TiAuZn$_{2}$, slab model of the (110) surface, around 9 Å in thickness / rVV10 / D(E) averaged from about 0.2 eV below to about 0.2 eV above E$_{F}$: 0.646 states/eV per atom
Zr4Ir4FeCoNi2Al4 in I-42m / PET-OMat-S (machine-learned potential) / polycrystalline transverse sound velocity: 2.225 km/s / Debye temperature (elastic): 301.3 K